NbGe2 (space group P6222), r2SCAN structure | LAK + Boltzmann transport with a constant mean free path (remark: the same calculation in r2SCAN missed its lab check) | ordinary weak-field Hall coefficient at 295 K (negative if electron-like) (field along a) 2.42 ×10⁻¹⁰ m³/C | ordinary weak-field Hall coefficient at 295 K (negative if electron-like) (field along c) 2.09 ×10⁻¹⁰ m³/C | ordinary weak-field Hall coefficient at 295 K (negative if electron-like) (averaged over directions) 2.31 ×10⁻¹⁰ m³/C
SrPtSn (space group Pnma), r2SCAN structure, axes b < a < c | LAK + Boltzmann transport with a constant mean free path (remark: the same calculation in r2SCAN missed its lab check; the mean Hall coefficient's sign depends on the scattering that is assumed) | ordinary weak-field Hall coefficient at 295 K (negative if electron-like) (field along a) 1.95 ×10⁻¹⁰ m³/C | ordinary weak-field Hall coefficient at 295 K (negative if electron-like) (field along b) -1.94 ×10⁻¹⁰ m³/C | ordinary weak-field Hall coefficient at 295 K (negative if electron-like) (field along c) -0.533 ×10⁻¹⁰ m³/C | ordinary weak-field Hall coefficient at 295 K (negative if electron-like) (averaged over directions) -0.175 ×10⁻¹⁰ m³/C